First-principles data

With r²SCAN+SOC, we obtain for the (1 1 0) face of Pd8Cu (I4/mmm) (11.5 Å thin film) (remark: doubtful: it includes the strain energy of another functional's geometry) a surface energy of 1.71 J m⁻². With HSEsol, we obtain for the (101) surface of Hf4InSn (P4/mcc) (8.6 Å film) (remark: doubtful: it includes the strain energy of another functional's geometry) a surface energy of 1.75 J m⁻². With rev-vdW-DF2, we obtain for the (11-20) face of CdZn2Se2Te (P3m1) (6.3 Å thin film) (remark: doubtful: it includes the strain energy of another functional's geometry) a surface energy of 0.41 J m⁻². With vdW-DF-cx, we obtain for the (11-20) surface of Cd3S2Te (P3m1) (10.7 Å film) (remark: doubtful: it includes the strain energy of another functional's geometry) a surface energy of 0.40 J m⁻². With PBEsol, we obtain for the (100) surface of Ta3TiC4 (I4/mmm) (6.6 Å film) a surface energy of 1.79 J m⁻². Calculations on the (10-10) surface of CaSb (P63/mmc) (12.3 Å film) with HSEsol+SOC (remark: doubtful: the cells may differ in a second way, such as a distortion that only some of them made, so their differences needn't come from the stated change) yield a surface energy of 0.52 J m⁻². Calculations on the (1 0 0) face of Co2PtNi3Al6 (P2/m) (18.3 Å thin film) with r²SCAN+rVV10 (remark: doubtful: it includes the strain energy of another functional's geometry) yield a surface energy of 2.22 J m⁻². Calculations on the (1 0 0) face of LaCuIrGe2 (I-4m2) (8.3 Å thin film) with r²SCAN+SOC yield a surface energy of 1.17 J m⁻². With CHGNet 0.3.0 (machine-learned potential), we obtain for the (101) surface of Ag9Cu (P4/mmm) (11.3 Å film) a surface energy of 0.65 J m⁻². With r²SCAN+rVV10, we obtain for the (1 0 0) face of La5CoAu2 (Pbam) (9.0 Å thin film) a surface energy of 0.84 J m⁻². With HSE06, we obtain for the (1 0 0) face of Cu2InSn (Pmmn) (4.1 Å thin film) (remark: doubtful: it includes the strain energy of another functional's geometry) a surface energy of 0.85 J m⁻². Calculations on the (0 1 0) face of Rh4NiZn (C2/m) (3.9 Å thin film) with LDA (remark: doubtful: it includes the strain energy of another functional's geometry) yield a surface energy of 3.19 J m⁻².